* short-circuited Mo(110)/wurtzite Al₀.₆₇Sc₀.₃₃N(0001)/Mo(110) capacitor, 8 cation planes thick, ordered alloy with zigzag chains of the rarer cation, bcc Mo strained to fit the film, single domain, with In in place of all the outermost cations at its top interface, polarized toward the top interface, at the interface that the polarization points toward: r²SCAN+rVV10 (remark: not checked against measurements; an interface reacted; the film reconstructed here) distance between the film's outermost cation plane and the first electrode plane 2.84 Å, rumpling of the electrode's first atomic plane 0.35 Å, total Bader charge in the interface-side half of the electrode slab 3.16 e/nm², mean N Bader charge (outermost N sites of the film) -1.56 e, Δz_max of the film's N beyond its outermost cations 1.67 Å